DFT results

Q: What does HSE06@PBE give for Ca<sub>2</sub>F<sub>3</sub>Cl (R3m) (at 4 GPa)?
A: The computed band gap is 7.69 eV.

Task: estimate the PET-OMAD-S (machine-learned potential) result for Na<sub>3</sub>In<sub>2</sub>CoO<sub>6</sub> (sodium indium cobalt oxide) (C2/m).
Answer: volume 11.4 Å3/atom